Calculated properties

Formula & Symmetry & Functional & Remark & Magnetic moment [μB per atom] \\
\hline
Co$_4$Pt & I4/m, tetragonal & r2SCAN & - & 1.61 \\
Y$_5$Pb$_3$ & P6$_3$/mcm, hexagonal & r2SCAN & the magnetic order is undecided & 0.05 \\
Tm$_5$Si$_3$C & P6$_3$/mcm, hexagonal & r2SCAN & 4f moments left out & 0.00 \\
CsAuZn$_2$ & R3m, rhombohedral & rev-vdW-DF2 & - & 0.00 \\